Calculated properties

| Crystal | Functional | Remark | Minimum Mo-Mo bond length between adsorbate and surface [Å] | Nearest surface Mo distance from adsorbate Br [Å] | Nearest surface Mo distance from adsorbate O [Å] | Largest Mo-Br bond length inside the adsorbate [Å] | Mo-O bond length of the adsorbed species [Å] |
|---|---|---|---|---|---|---|---|
| MoOBr4 adsorbed on Mo(110) | rev-vdW-DF2 | some starts fell apart, so it may be short-lived | 2.51 | 2.64 | 2.10 | 2.83 | 2.26 |